Ni2Ir3Ga3 (P4/mmm) by r2SCAN meta-GGA → calculated band gap 0.00 eV
B2AsP (I-42d) by evGW0 → calculated band gap 2.07 eV
Mo2Te3 (C2/m) by r2SCAN+rVV10 (remark: the magnetic order is undecided) → net magnetic moment μ 0.02 μB/atom
Ti5Fe2Ru8Sn2Si3 (C2/m), (20-1) surface, no spin by r2SCAN+rVV10 → γ_surf 2.85 J/m²
SrPb2Hf2S7 (Cmc21) by r2SCANh → V/N 24.8 Å^3/atom
RaZn3O4 (P2/c) by r2SCAN+rVV10 → V/N 15.3 Å^3/atom
CoAlO3 (R3c) by r2SCAN meta-GGA → mass per unit volume 5.24 g/cc, decomposition energy ΔE_d (compound minus competing phases) 12 meV per atom, energy of cohesion 5.67 eV/atom
Na2DyTcO6 (P21/c) by r2SCAN meta-GGA → mass per unit volume 5.36 g/cc, decomposition energy ΔE_d (compound minus competing phases) 102 meV per atom
HfNiPb (F-43m) by HSE06 hybrid DFT → calculated band gap 0.29 eV
NaGdTiO4 (Pbcm) by HSE06 hybrid DFT → calculated band gap 4.23 eV
Cs2Ba4CuZn4Ge4Si25(1 1 2) slab (I-4) by r2SCAN meta-GGA → γ_surf 0.90 J/m²
ScAl (P4) by r2SCAN meta-GGA (remark: the magnetic order is undecided) → largest atom-resolved magnetic moment 0.61 μ_B, magnetisation μ_0M 0.02 T, absolute spin polarisation at the Fermi level 10 %
ZnBeSe2(1 0 0) slab (Pmn21) by r2SCAN meta-GGA → ionisation energy 6.17 eV
Li2SiB3 (R-3m) by r2SCAN meta-GGA → V/N 12.4 Å^3/atom
AgSbSiO5 (Pnna) by r2SCAN meta-GGA → shear modulus μ 52 GPa, Young's modulus 132 GPa
Mn6Co13 (R-3), point defect H(i) by r2SCAN meta-GGA → binding energy of an extra hydrogen atom to the host lattice -0.32 eV, relaxation volume of one H interstitial 3.4 Å³